## 4H-Ag, +1.5% uniaxial strain along [1-100]
MACE-MPA-0 (machine-learned potential) results
remark: without LO-TO splitting
maximum zone-center phonon frequency (no LO-TO splitting): 146 cm^-1

## Ru, -0.8% biaxial strain in the (10-10) plane
PET-OMat-S (machine-learned potential) results
remark: without LO-TO splitting
maximum zone-center phonon frequency (no LO-TO splitting): 260 cm^-1

## Ga₂AlP₂Sb [P3m1, no. 156]
SevenNet-0 (machine-learned potential) results
remark: without LO-TO splitting
maximum zone-center phonon frequency (no LO-TO splitting): 380 cm^-1

## MgZnTe₂ [P3m1, no. 156]
DFT-PBEsol results
remark: without LO-TO splitting
maximum zone-center phonon frequency (no LO-TO splitting): 262 cm^-1

## RbAgI₂ [P3̄m1, no. 164]
PET-OMat-S (machine-learned potential) results
remark: without LO-TO splitting
maximum zone-center phonon frequency (no LO-TO splitting): 89 cm^-1

## ScAlN₂ [P4/mmm, no. 123], -2% biaxial strain in the (110) plane
DFT-PBE results
remark: without LO-TO splitting
maximum zone-center phonon frequency (no LO-TO splitting): 662 cm^-1

## CuScSe₂ [I4̄2d, no. 122]
PET-OMat-S (machine-learned potential) results
remark: without LO-TO splitting
maximum zone-center phonon frequency (no LO-TO splitting): 272 cm^-1

## BaSn2 [P-3m1]
PET-OMat-S (machine-learned potential) results
remark: without LO-TO splitting
maximum zone-center phonon frequency (no LO-TO splitting): 140 cm^-1